Calculated properties

TaNbBi2 (Pc) by DFT (PBEsol) → NbBi–TaBi mixing energy (I41md endmembers as reference) -2.257 meV per atom